First-principles data

r2SCAN+rVV10 run on C2H12F5N6Sb in C2/m, monoclinic finished: average volume of antimony atoms by Bader partitioning = 20.1 Å³, average volume of carbon atoms by Bader partitioning = 4.3 Å³, average volume of nitrogen atoms by Bader partitioning = 17.3 Å³, average volume of hydrogen atoms by Bader partitioning = 2.6 Å³, average volume of fluorine atoms by Bader partitioning = 15.3 Å³
r2SCAN+rVV10 run on C28H26N2O4Ti in C2, monoclinic finished: average volume of nitrogen atoms by Bader partitioning = 17.9 Å³, average volume of hydrogen atoms by Bader partitioning = 6.5 Å³, average volume of titanium atoms by Bader partitioning = 8.3 Å³, average volume of carbon atoms by Bader partitioning = 10.0 Å³, average volume of oxygen atoms by Bader partitioning = 16.4 Å³
r2SCAN run on CaO6RuTi in P-3, trigonal finished: average volume of calcium atoms by Bader partitioning = 12.2 Å³, average volume of titanium atoms by Bader partitioning = 6.9 Å³, average volume of ruthenium atoms by Bader partitioning = 9.3 Å³, average volume of oxygen atoms by Bader partitioning = 14.0 Å³
r2SCAN+rVV10 run on C12H17N3O2 in P-1, triclinic finished: average volume of carbon atoms by Bader partitioning = 9.3 Å³, average volume of hydrogen atoms by Bader partitioning = 5.9 Å³, average volume of oxygen atoms by Bader partitioning = 17.4 Å³, average volume of nitrogen atoms by Bader partitioning = 15.7 Å³
r2SCAN+rVV10 run on AcIBrF in R3m finished: average volume of actinium atoms by Bader partitioning = 23.0 Å³, average volume of iodine atoms by Bader partitioning = 48.2 Å³, average volume of bromine atoms by Bader partitioning = 39.1 Å³, average volume of fluorine atoms by Bader partitioning = 13.1 Å³
r2SCAN+rVV10 run on Hf4Bi3Te in Pmmn finished: average volume of hafnium atoms by Bader partitioning = 18.1 Å³, average volume of bismuth atoms by Bader partitioning = 33.5 Å³, average volume of tellurium atoms by Bader partitioning = 32.8 Å³
r2SCAN+rVV10 run on Y6RuTe5 in C2/m finished: average volume of yttrium atoms by Bader partitioning = 17.2 Å³, average volume of ruthenium atoms by Bader partitioning = 37.3 Å³, average volume of tellurium atoms by Bader partitioning = 41.8 Å³
r2SCAN run on C2Cr3Mo2 in C2/m, monoclinic finished: average volume of molybdenum atoms by Bader partitioning = 13.7 Å³, average volume of chromium atoms by Bader partitioning = 9.2 Å³, average volume of carbon atoms by Bader partitioning = 9.2 Å³
r2SCAN run on Hf3Se in Cmcm finished: average volume of hafnium atoms by Bader partitioning = 19.3 Å³, average volume of selenium atoms by Bader partitioning = 22.1 Å³
r2SCAN run on Ag4BaCaMg2 in R-3m, rhombohedral finished: average volume of barium atoms by Bader partitioning = 31.8 Å³, average volume of calcium atoms by Bader partitioning = 15.7 Å³, average volume of magnesium atoms by Bader partitioning = 9.8 Å³, average volume of silver atoms by Bader partitioning = 35.1 Å³
r2SCAN run on Cs in I4/mmm finished: average volume of cesium atoms by Bader partitioning = 122.7 Å³
r2SCAN run on AlPtSrZn2 in Imm2, orthorhombic finished: average volume of strontium atoms by Bader partitioning = 18.5 Å³, average volume of platinum atoms by Bader partitioning = 31.4 Å³, average volume of zinc atoms by Bader partitioning = 19.1 Å³, average volume of aluminum atoms by Bader partitioning = 12.4 Å³
r2SCAN run on Ta5Tc3 in P4/mmm finished: average volume of tantalum atoms by Bader partitioning = 15.3 Å³, average volume of technetium atoms by Bader partitioning = 18.4 Å³
r2SCAN run on CNb4P2 in P-62m, hexagonal finished: average volume of niobium atoms by Bader partitioning = 13.5 Å³, average volume of carbon atoms by Bader partitioning = 11.5 Å³, average volume of phosphorus atoms by Bader partitioning = 18.2 Å³
r2SCAN run on MnRhSe3Tl in Cmcm, orthorhombic finished: average volume of thallium atoms by Bader partitioning = 29.4 Å³, average volume of manganese atoms by Bader partitioning = 12.1 Å³, average volume of rhodium atoms by Bader partitioning = 16.2 Å³, average volume of selenium atoms by Bader partitioning = 26.5 Å³
r2SCAN run on Al10CaIr2 in Cmcm, orthorhombic finished: average volume of calcium atoms by Bader partitioning = 13.2 Å³, average volume of iridium atoms by Bader partitioning = 40.8 Å³, average volume of aluminum atoms by Bader partitioning = 11.6 Å³